Calculated properties

low-cristobalite SiO₂(101) carrying 4.9 single (Q³) SiOH groups per 100 Å², reaction O-SiI3* + H2O → O-SiI2(OH)* + HI (co-reactant's ligand exchange; following O-H* + SiI4 → O-SiI3* + HI; the grafted Si is bonded to one O of the surface), computational cell spanning 1.63 nm^2 by HSE06-D3(BJ)//r2SCAN+rVV10 with a CCSD(T) cluster correction (remark: not checked against measurements) -> energy change on reactant adsorption (adsorbed minus separated) -0.72 eV, E(separated products) − E(separated reactants) -0.41 eV, E(adsorbed products before desorption) − E(separated reactants) -0.92 eV, gaseous product desorption energy 0.50 eV